Rb$_{2}$CaMnF$_{6}$ [Fm$\bar{3}$m] was studied in DFT (r2SCAN), where its ρ equals 3.87 g/cm³, its formation energy ΔE$_{cp}$ relative to the most competing phases equals 1 meV atom⁻¹ and its cohesive energy E$_{c}$ equals 4.57 eV atom⁻¹. Within r2SCAN+rVV10, TlBa2Br5 [I4/mcm] is found to have a ρ of 5.37 g/cm³ and a cohesive energy E$_{c}$ of 3.88 eV atom⁻¹. Sr$_{2}$GaRuO$_{6}$ [P4/mcc] was studied in DFT (r2SCAN), where its maximum on-site magnetic moment equals 1.44 μB, its net magnetization equals 0.00 T and its lowest energy among non-FM spin configurations, referenced to FM equals -100 meV per magnetic atom. Li$_{7}$N$_{2}$Cl [R3m] was studied in r2SCANh, where its mean atomic volume equals 11.2 Å³ per atom.